## 4H-SiC, Ga_Si–V_C center, 4H polytype, charge 0, spin 1/2, on the hexagonal site of Si and the quasi-cubic site of C, about Cs symmetry, nucleus: Si with 3 C at 1.87 to 1.91 Å, 3.19 Å from the atom with the most spin, mean of 2 alike
HSE results
remark: the isotropic part lacks core polarization
isotropic ²⁹Si hyperfine coupling a: -90.4 MHz
axial ²⁹Si hyperfine coupling b (A∥ = a + 2b): -9.31 MHz